Computed values

| crystal | symmetry | system | functional | remark | result |
|---|---|---|---|---|---|
| monoclinic AlB₂N₃ | No. 8 | +1% uniaxial strain along [001] | GW (G0W0 from PBE) | - | computed smallest direct gap 4.741 eV |
| Pt₃S₈Sn | - | free-standing 2D crystal | HSEsol | - | ionization energy 6.88 eV |
| rhombohedral Li₂O₆WZr | No. 146 | - | DFT (r2SCAN) | doubtful: it includes the strain energy of another functional's geometry | formation energy -2.77 eV per atom |
| ScInN2 | R-3m | +2% biaxial strain in the (0001) plane, other dimensions held | DFT (PBEsol) | - | mean distance to the nearest neighbour 2.295 Å; shortest distance from N to its first shell of neighbours 2.275 Å; longest distance from N to its first shell of neighbours 2.352 Å |